DFT results

compound	symmetry	system	functional	result
monoclinic germania	C2/c, #15	biaxially strained by +0.5% in the (001) plane	PBEsol	energy relative to the unstrained cell 0.007 meV/atom; mean in-plane stress, positive in tension 0.342 GPa
wurtzite Si0.5Ge0.5	P6_3mc, #186	-3.6% uniaxial strain parallel to [0001]	GFN1-xTB (tight binding)	energy relative to the unstrained cell 13.28 meV/atom; uniaxial stress, positive in tension -5.131 GPa